Simulation summary

Calculations on NaGe5 in P-421m (-1% uniaxial strain along [110]) with LDA (remark: doubtful) yield an E(ε) − E(0) of 0.969 meV atom⁻¹.

With MACE-MPA-0 (machine-learned potential), we obtain for In3AsSb2 in I-4m2 (+0.75% biaxial strain in the (100) plane) an E(ε) − E(0) of 0.938 meV atom⁻¹ and an average in-plane stress (tensile positive) of 0.593 GPa.